Simulation summary

We ran LAK on r²SCAN geometries on a Ga atom (neighbours O at 1.85, 1.90, 1.93, 1.96 and 2.13 Å; nearest metal Ga at 2.78 Å; 4.44 Å from the defect) at an O vacancy (charge +1; the missing O was bonded to 2 Ga; nearest metals Ga at 1.8 Å, Ga at 1.9 Å, Ga at 2.6 Å, Ga at 3.6 Å and Ga at 3.6 Å) in amorphous Ga2O3 (a-Ga2O3) (remark: a learned potential made the glass; the structure isn't a minimum in HSE06; this form is never the stable one in HSE06) and found that its net s spin on the atom (in its PAW sphere) is 0.002 electrons, its net p spin on the atom (in its PAW sphere) is 0.001 electrons and its net d spin on the atom (in its PAW sphere) is 0.001 electrons. We ran GGA-PBEsol on the band of the Si-H stretch of SiH bonded to three Si (2 modes per cell) at the reacting site before the step H* + H* → H2(g) (at two bonded surface atoms (Si-H and Si-H)) on H-covered Si(110) surface (supercell cross-section 1.3 nm²) (remark: not checked against measurements; rough, from few k-points) and found that its infrared intensity (per cell, summed over both in-plane directions) is 130 km/mol. We ran RPBE//rev-vdW-DF2 on surface-bound SiH2Cl2 on silicon-terminated Mo5Si3(110) (remark: the same calculation in rev-vdW-DF2 missed its lab check) and found that its adsorption energy (negative if bound) is -0.47 eV and its formation energy (against HCl(g), SiH4(g) and H2(g)) is -1.89 eV. When Ru(CH3C(O)CHC(CH2)O)(acac) adsorbed on Ru(0001) (acac: acetylacetonate) is calculated with optB88-vdW//rev-vdW-DF2 (remark: the same calculation in rev-vdW-DF2 missed its lab check), the formation energy (against Ru(s), CH4(g), H2O(g) and H2(g)) is 8.16 eV. When a neutral Si atom interacting with a neutral Lu atom in vacuum (unrestricted formalism, lowest electronic state obtained) is calculated with scalar-relativistic r²SCAN, the expectation value of S² (0.6 Å apart) is 3.76, the expectation value of S² (0.7 Å apart) is 3.77, the expectation value of S² (0.8 Å apart) is 3.77, the expectation value of S² (0.9 Å apart) is 3.78, the expectation value of S² (1 Å apart) is 0.76 and the expectation value of S² (1.1 Å apart) is 0.77. When an O atom (bonded to 2 Si at 1.60 to 1.61 Å with an angle of 152°; 5.2 Å into the amorphous SiO2 from the interface at the N face (000-1) of GaN) in a stack of GaN/SiO2 heterostructure formed on the polar surfaces of GaN is calculated with HSE06 ΔSCF (remark: atoms' shifts narrowly missed their lab check; one small model of the interface), the core-level O 1s binding-energy shift (relative to the mean line inside the amorphous SiO2) is -0.12 eV. When the reaction AlH(CH2CHCH2)* → Al(CH2CHCH2)* + H* on Al/Ir-terminated IrAl(110) is calculated with optB88-vdW//rev-vdW-DF2 (remark: this method puts whole depositions too far uphill), the reaction energy (each species adsorbed separately) is -0.17 eV. We ran B2GP-PLYP-D3(BJ)//ωB97X-D3(BJ) on the gas-phase dissociative electron attachment e⁻ + ZrCl2(NMe2) → ZrCl2 + NMe2⁻ (remark: not checked against measurements) and found that its thermochemical threshold energy at 0 K is 3.77 eV. When a 3-atom Ta cluster on bare GaAs(110) (lowest form found, including any reaction with the surface) is calculated with r²SCAN+rVV10 (remark: may include a change of the surface itself; it reacts with the surface, and a lower structure may well be missing), the shortest Ta-Ta distance within the cluster is 2.99 Å, the shortest distance to a surface As atom is 2.50 Å, the net Bader charge on the cluster is 3.72 e, the net Hirshfeld spin moment on the cluster is 0.7 μB and the adhesion energy against the free cluster frozen in this shape (positive if bound) is 15.75 eV. We ran r2SCAN meta-GGA on H interstitial in low-density amorphous InGaZnO4 (5.24 g/cm³) (site average) (remark: a learned potential made the glass; not checked against measurements; some of its traps are shallow in r2SCAN, and may ionise in a larger cell) and found that its energy as a hydroxyl beside two trapped electrons less that as a hydride (charge -1) is -0.59 eV. We ran r²SCAN+rVV10 on Pca2₁ ZrO2 with 3.12% Mg on cation sites, compensated by vacancies on 1.56% of O sites (fully relaxed Zr31MgO63 supercell, one special quasi-random structure) and found that its density is 5.911 g/cm³ and its effective polar phonon frequency is 303 cm-1. When the etch step *TaCl3 + *Cl → TaCl4(g) (the Ta is an adatom, and takes Cl from the terrace) on Ta(110) + 3.3 Cl nm⁻² (terrace) (1.23 nm^2 surface supercell) is calculated with rev-vdW-DF2//r²SCAN+rVV10 (remark: not checked against measurements; the open-shell product is less sure), the overall barrier (largest rise from any state to a later one, desorption included) is 4.90 eV. We ran binary-encounter-Bethe (BEB) theory on Hartree-Fock orbitals with an ωB97M-V threshold on gaseous Si(NsBu2) (name: (di-sec-butylamido)silicon) (remark: not checked against measurements) and found that its total electron-impact ionization cross section at 50 eV is 25.4 Å², its total electron-impact ionization cross section at 70 eV is 26.7 Å², its total electron-impact ionization cross section at 100 eV is 25.8 Å², its total electron-impact ionization cross section at 200 eV is 20.1 Å², its total electron-impact ionization cross section at 500 eV is 11.7 Å² and its total electron-impact ionization cross section at 1000 eV is 7.05 Å². When La2PBr2 [P-3m1] (r2SCAN lattice parameters and atomic positions) is calculated with GGA-PBEsol (remark: without dispersion, so weakly bound layers or chains may lie too far apart), the mean Fermi velocity is 5.13 ×10⁵ m/s. We ran r²SCAN+rVV10 on HfCl4 adsorbed on a full inhibitor layer of acetylacetone (enol) (bound by Hacac + OH* → C5H7O2* + H2O; 3.0 per nm²), less one molecule per cell, on hydroxylated m-ZrO2(-111) with 4.5 bridging OH/nm² (simulation cell cross-section 1.33 nm²) (remark: the reference layer relaxed to a lower form) and found that its shortest distance from the molecule's Cl to the surface's Zr is 2.82 Å, its shortest distance from the molecule's Hf to an inhibitor's O is 2.23 Å, its shortest distance from the molecule's Hf to the surface's O is 2.22 Å, its height of the precursor's Hf above the undisturbed layer's top heavy atom is -1.3 Å and its net Bader charge of the adsorbed molecule is -0.11 e. We ran r2SCAN meta-GGA on ruthenium aluminide [Pm-3m] (under equibiaxial tensile strain in the (111) plane, relaxed along the normal) (remark: run without spin, though a magnetic state lies lower at the highest stress; past the first instability in r2SCAN) and found that its shortest Al-Al distance (among the unstrained crystal's neighbours, at the highest stress) is 3.33 Å and its longest Al-Al distance (among the unstrained crystal's neighbours, at the highest stress) is 3.33 Å.